{"compound": "AlB3N4", "space_group": "Imm2", "system": "at p = 1 GPa", "method": "PBE+D3(BJ)", "electron effective mass m* [m_e]": 0.59}
{"compound": "CSi3", "space_group": "R3m", "method": "GFN1-xTB (tight binding)", "computed bandgap energy [eV]": 0.0}
{"compound": "B2NAs", "space_group": "C2/m", "system": "-1% biaxial strain in the (001) plane", "method": "rVV10", "V/N [Å³ per atom]": 11}
{"compound": "PtPdSi2", "space_group": "Pmc21", "system": "+2.4% isotropic strain within the (010) plane", "method": "GGA-PBE", "V/N [Å³ per atom]": 16}